Calculated properties

r²SCAN run on nickel cobalt selenide Ni2CoSe4 (Cm) finished: minimum cobalt–selenium bond distance d_min = 2.35 angstrom, minimum nickel–selenium bond distance d_min = 2.38 angstrom
r²SCAN run on Sc2TaFe2 (Cmmm) finished: minimum tantalum–iron bond distance d_min = 2.60 angstrom, minimum scandium–iron bond distance d_min = 2.71 angstrom
r²SCAN run on holmium ruthenium boride HoRu3B2 (P6/mmm) finished: minimum ruthenium–boron bond distance d_min = 2.18 angstrom, shortest Ho–Ho bond length = 3.01 angstrom
r2SCAN+rVV10 run on cesium rubidium iridium chloride Cs2RbIrCl6 (Fm-3m) finished: minimum iridium–chlorine bond distance d_min = 2.35 angstrom, minimum rubidium–chlorine bond distance d_min = 3.02 angstrom, minimum cesium–chlorine bond distance d_min = 3.81 angstrom
r²SCAN run on intermetallic Sc5Pd4Ag (P4/mmm) finished: minimum scandium–palladium bond distance d_min = 2.85 angstrom, minimum scandium–silver bond distance d_min = 2.95 angstrom
r²SCAN run on Au2InGa (P21/m) finished: minimum gold–gallium bond distance d_min = 2.59 angstrom, minimum gold–indium bond distance d_min = 2.86 angstrom
r2SCAN+rVV10 run on lead actinium silver sulfide Pb2AcAgS4 (Cmcm) finished: minimum silver–sulfur bond distance d_min = 2.56 angstrom, minimum lead–sulfur bond distance d_min = 2.84 angstrom, minimum actinium–sulfur bond distance d_min = 2.99 angstrom
r2SCAN+U run on cesium neptunium fluoride CsNpF6 (R-3) finished: minimum neptunium–fluorine bond distance d_min = 2.07 angstrom, minimum cesium–fluorine bond distance d_min = 3.10 angstrom
r²SCAN run on intermetallic Sr2LaAg6 (P6/mmm) finished: shortest Ag–Ag bond length = 2.75 angstrom, minimum lanthanum–silver bond distance d_min = 3.38 angstrom, minimum strontium–silver bond distance d_min = 3.39 angstrom
r²SCAN run on intermetallic Pd3PtIn4 (R-3m) finished: minimum palladium–indium bond distance d_min = 2.79 angstrom, minimum platinum–indium bond distance d_min = 2.83 angstrom
r²SCAN run on actinium manganese rhenium nitride Ac3MnRe2N8 (P-3m1) finished: minimum rhenium–nitrogen bond distance d_min = 1.80 angstrom, minimum manganese–nitrogen bond distance d_min = 2.20 angstrom, minimum actinium–nitrogen bond distance d_min = 2.41 angstrom
r2SCAN+rVV10 run on Y8ZnP3Te4 (R-3m) finished: minimum yttrium–phosphorus bond distance d_min = 2.81 angstrom, minimum yttrium–zinc bond distance d_min = 2.85 angstrom, minimum yttrium–tellurium bond distance d_min = 3.09 angstrom
r²SCAN run on intermetallic VRh2Pt8 (C2/m) finished: minimum vanadium–platinum bond distance d_min = 2.69 angstrom, shortest Pt–Pt bond length = 2.70 angstrom, minimum rhodium–platinum bond distance d_min = 2.73 angstrom
r2SCAN+U run on sodium lead cobalt oxide Na2PbCoO4 (I-4) finished: minimum cobalt–oxygen bond distance d_min = 1.96 angstrom, minimum lead–oxygen bond distance d_min = 2.09 angstrom, minimum sodium–oxygen bond distance d_min = 2.31 angstrom
r2SCAN+rVV10 run on RbThS2F (P21/m) finished: minimum thorium–fluorine bond distance d_min = 2.17 angstrom, minimum thorium–sulfur bond distance d_min = 2.74 angstrom, minimum rubidium–fluorine bond distance d_min = 2.76 angstrom
r²SCAN run on zirconium tantalum germanide Zr5TaGe4 (P4/m) finished: shortest Ge–Ge bond length = 2.59 angstrom, minimum zirconium–germanium bond distance d_min = 2.74 angstrom, minimum tantalum–germanium bond distance d_min = 2.77 angstrom
r²SCAN run on intermetallic Mg2ZrTi (P4mm) finished: minimum zirconium–titanium bond distance d_min = 2.98 angstrom, shortest Mg–Mg bond length = 2.99 angstrom
r2SCAN+rVV10 run on C16H14CoN8 (P21/c) finished: minimum carbon–hydrogen bond distance d_min = 1.08 angstrom, minimum carbon–nitrogen bond distance d_min = 1.17 angstrom, shortest C–C bond length = 1.38 angstrom, minimum cobalt–nitrogen bond distance d_min = 2.08 angstrom
r2SCAN+rVV10 run on LaSnSb3 (Pbcm) finished: shortest Sb–Sb bond length = 3.02 angstrom, minimum tin–antimony bond distance d_min = 3.17 angstrom, minimum lanthanum–antimony bond distance d_min = 3.24 angstrom
r²SCAN run on In2SiF6 (Fm-3m) finished: minimum silicon–fluorine bond distance d_min = 1.70 angstrom, minimum indium–fluorine bond distance d_min = 3.01 angstrom
r²SCAN run on intermetallic YMg11Cu (C2/m) finished: minimum magnesium–copper bond distance d_min = 2.79 angstrom, shortest Mg–Mg bond length = 2.84 angstrom, minimum yttrium–magnesium bond distance d_min = 3.51 angstrom
r²SCAN run on LaPmO2Cl2 (P4mm) finished: minimum promethium–oxygen bond distance d_min = 2.34 angstrom, minimum lanthanum–oxygen bond distance d_min = 2.37 angstrom, minimum promethium–chlorine bond distance d_min = 3.10 angstrom, minimum lanthanum–chlorine bond distance d_min = 3.16 angstrom
r²SCAN run on intermetallic Ti3Ta4Nb4 (C2/m) finished: shortest Nb–Nb bond length = 2.76 angstrom, minimum tantalum–niobium bond distance d_min = 2.79 angstrom, minimum titanium–niobium bond distance d_min = 2.83 angstrom, shortest Ti–Ti bond length = 2.85 angstrom
r²SCAN run on ZnGe2P (Pmm2) finished: minimum germanium–phosphorus bond distance d_min = 2.31 angstrom, minimum zinc–phosphorus bond distance d_min = 2.35 angstrom, shortest Ge–Ge bond length = 2.46 angstrom